Simulation summary

formula; case; theory; anharmonic fundamental frequency in the independent-mode approximation [cm^-1]; first overtone ν_02 (anharmonic) [cm^-1]; anharmonic fundamental wavenumber with deuterium substituted for hydrogen [cm^-1]; anharmonic isotopic frequency ratio ν_H/ν_D; relative frequency shift due to anharmonicity Δν_anh/ν_harm [%]
romarchite (SnO); H at an interstitial site paired with a Sn vacancy defect (H_i–Vac_Sn), charge -1, C1 but nearly Cs symmetry, local vibrational mode: the highest of 3, mainly a stretch of O-H; r²SCAN; 3488; 6810; 2570; 1.357; -4.4